Calculated properties

Task: estimate the RPBE result for Si grain boundary diffusion along the Σ9 (221)[1$\bar{1}$0] symmetric tilt boundary in fcc Cu (remark: the same calculation in r2SCAN missed its lab check).
Answer: migration barrier of the pair of substitutional Si and a vacancy on Cu sites (along [1-10]) 0.51 eV, migration barrier of the pair of substitutional Si and a vacancy on Cu sites (along [11-4]) 0.80 eV, migration barrier of the Si interstitial or interstitialcy (along [1-10]) 0.47 eV and migration barrier of the Si interstitial or interstitialcy (along [11-4]) 0.67 eV